First-principles data

formula, space group, method, result
CuPd4Mn3, No. 69, r2SCAN meta-GGA, largest on-site spin moment (sphere-integrated) 4.16 μ_B
MnCo5O12, No. 12, r²SCAN+U+rVV10, largest on-site spin moment (sphere-integrated) 2.62 μ_B
vanadium(IV) oxyfluoride, No. 3, r²SCAN+U, largest on-site spin moment (sphere-integrated) 0.74 μ_B; E(best non-AM order) − E(best AM order) -1.0 meV per magnetic atom
HgAg2TlF8, No. 22, r2SCAN meta-GGA, largest on-site spin moment (sphere-integrated) 0.53 μ_B